First-principles data

According to r²SCAN+rVV10, wurtzite GaN with Si on 18.8% of the cation sites and compensating vacancies on 6.25% of the cation sites (stress-free, one quasi-random Ga36Si9N48 cell) (remark: not checked against measurements) has a thickness-mode electromechanical coupling coefficient kt² of 1.9 %.
At the HSE06 + a hydrogenic model with r²SCAN's band mass level, a copper interstitial (Cu_i) in 2H-WSe2 (remark: a lower state may be missing; a less sure level; less sure for a partly filled d or f shell; this method missed its lab check) shows a transition level ε(0/+) measured from the VBM of 1.46 eV and a transition level ε(0/+) measured down from the CBM of 0.06 eV.
According to r²SCAN+rVV10//rev-vdW-DF2, an adlayer of OH on Ni/Si-terminated NiSi(010) (axes b < a < c) (1.16 nm² cell) (remark: not checked against measurements; the surface itself rearranges; may be far too high, as forms that rebuild the surface were set aside) has an integral formation energy per adsorbate at 13.9 nm⁻², H2O(g)/H2(g) references of -1.00 eV.
At the transition-state theory on optB88-vdW//r²SCAN+rVV10 level, aniline adsorbed on bare Ta(110) (1.23 nm² cell, gas at 10 Pa) (remark: not checked against measurements) shows a log10 θeq of the intact molecule at 250 °C, neglecting reactions of 0.0.
According to RPBE on r²SCAN geometries, a silicon interstitial (Si_i) in Ti2CN (I4_1/amd, #141) (ordered alloy) (remark: not checked against measurements) has a heat of solution of Si from bulk silicon of 6.54 eV.
According to PBEsol, wurtzite ZnO with Ca on 25% of the cation sites ((0001) film at 0% biaxial strain, one quasi-random Zn36Ca12O48 cell) (remark: the same calculation in r2SCAN+rVV10 missed its lab check) has a high-frequency dielectric constant perpendicular to the c axis of 4.38 and an optical dielectric constant along the c-axis of 4.43.
According to ωB97M-V/SMD//B3LYP-D4, the second intermediate in the aqueous cleavage of the Si-O bond of Si(OH)3-OSiH3 (a cluster model of SiO2) by water (helped by H3PO4) (3 further explicit waters, etchant at 1 mol/L, associative path; at this point: adduct) has a Si–O(leaving group) Wiberg bond index of 0.50, a charge of the central Si in Knizia's intrinsic atomic orbital scheme of 1.86 e and a net atomic charge of the leaving O from IAO population analysis of -0.99 e.
At the PBE0-D3(BJ)/SMD//B3LYP-D4 level, the aqueous cleavage of the Si-O bond of Si(OH)3-OH by HF2⁻ with NH4⁺ (with 3 extra water molecules treated explicitly, 1 mol L⁻¹ preassembled etchant, via an associative pathway) (remark: this method missed its lab check) shows a G_rel of the reactant complex (RC) at 25 °C, with the infinitely separated reactants set to zero of 6.9 kJ mol⁻¹, a G_rel of the Si–F bond-forming, H-transfer transition state TS1 (25 °C, zero at separated reactants) of 46.8 kJ mol⁻¹, a ΔG(INT1, adduct) at 25 °C relative to separated reactants of 35.3 kJ mol⁻¹, a ΔG of the second intermediate vs. separated reactants (adduct, 25 °C) of 28.3 kJ mol⁻¹, a Gibbs free energy change from the isolated reactants to transition state 3 (silicon–oxygen bond scission) at 25 °C of 34.3 kJ mol⁻¹ and a Gibbs free energy change from the separated reactants to the product complex at 25 °C of -5.3 kJ mol⁻¹.
At the r2SCAN level, a hydrogen–arsenic defect pair (H_i–As_Si) in α-quartz SiO2 (charge 0, C1 symmetry, local vibrational mode: the 2nd highest of 4, in a phonon gap) (remark: its lab check passed, but had no case like this) shows a change in harmonic wavenumber upon deuteration at the defect's H site of -29.2 cm-1 and a ν(H)/ν(D) (harmonic, H → D at the defect) of 1.030.
At the LDA level, polar orthorhombic (Pca21) Hf0.5Zr0.5O2 with Ce on 6.25% of the cation sites ((111)-oriented film at +1% epitaxial strain, biaxial, one Hf15Zr15Ce2O64 special quasirandom structure, uniform switching through the Pbcm phase, oxygen ions passing through the cation planes) (remark: not checked against measurements) shows a ferroelectric switching barrier of 157.4 meV per formula unit, an energy difference between the reversed and initial states at fixed dopant positions of -3.3 meV per formula unit and a Psp (half the switching charge along c) of 69.8 μC/cm².
According to LAK on r²SCAN geometries, an O atom (bonded to 4 In at 2.12 to 2.40 Å) in amorphous form of In2O3 (no defects, quench #3) (remark: such values missed their lab check; a learned potential made the glass) has a ¹⁷O C_Q of -2.34 MHz.
At the r²SCAN with semicore states level, a Ga atom (bonded to 4 O at 1.82 to 1.85 Å) in amorphous oxide of In and Ga in the atomic ratio 1:2 (no defects, quench #2) (remark: such values missed their lab check; a learned potential made the glass) shows a ⁷¹Ga quadrupolar coupling constant C_Q of -13.0 MHz.